[r2SCAN+rVV10] otherwise clean Si₀.₅Ge₀.₅(001)-(2×1) coherently strained to Si (−2.0% strain), reaction NH* → N* + H* (decomposition of an adsorbed fragment; the group's H moves to a surface Ge atom that is bonded to its site) bridging neighbouring atoms of two dimers in one row (Si and Si), 2.36 nm² cell (remark: one random arrangement of the alloy; the surface rearranged as it relaxed): length of the new H-Ge bond in the product = 1.53 Å